Within r²SCAN, GaAgTeS (#24) (remark: doubtful) is found to have a hole conductivity effective mass (directional harmonic mean) of 0.586 m_e.

WBi2O6 (#41) (-1.5% biaxial strain in the (001) plane) was studied in SCAN, where its calculated Eg^dir equals 2.511 eV.

Within r²SCAN, Mo9TiTa2 (#71) is found to have a DOS near EF (about ±0.4 eV) of 0.525 states/eV per atom.

Experimentally, NbAl3 (I4/mmm) has a formation enthalpy of -28.4 kcal/mol (298 K). Within r²SCAN, NbAl3 (Pmm2) is found to have a formation energy of -0.27 eV per atom.

Al2CuPt (#67) was studied in N12, where its DOS near EF (about ±0.2 eV) equals 0.213 states/eV per atom.

Within LDA, Sr3In3Ge2TaO14 (P321) (remark: doubtful: it includes the strain energy of another functional's geometry) is found to have a formation energy of -2.56 eV per atom.

InF3 (#167) (-2% biaxial strain in the (0001) plane) was studied in GGA-PBEsol, where its electron effective mass m* equals 0.49 m_e.

Within r²SCAN, FeCoPt2Ni2 (P-6m2) (at 2 GPa) is found to have a calculated energy gap of 0.00 eV.

okayamalite (Ca2B2SiO7) (+1% uniaxial strain along [100]) was studied in G0W0+BSE, where its BSE refractive index at 589 nm equals 1.760.

Within GGA-PBEsol, LiVRuSi (F-43m) (on the lattice of LiTaRuSi) is found to have a VRH Poisson's ratio of 0.246, an aggregate compressional wave velocity VP of 6.201 km/s, a vt (polycrystal) of 3.599 km/s and a Debye temperature from elastic constants of 500.5 K.

Within r²SCAN, Cu2SrO4 (#88) is found to have a V/N of 12.1 Å³ per atom.

Mg3Pb3S2Se4 (#164) was studied in HLE16, where its hole conductivity effective mass (directional harmonic mean) equals 0.326 m_e.